Simulation summary

At the optB88-vdW//rev-vdW-DF2 level, the reaction TaH3(Cp)* → TaH2(Cp)* + H* on Si-terminated TaSi2(10-12) (remark: the same calculation in rev-vdW-DF2 missed its lab check; the surface itself rearranges) shows a forward barrier E_a,fwd, referenced to the adsorbed reactant of 0.26 eV.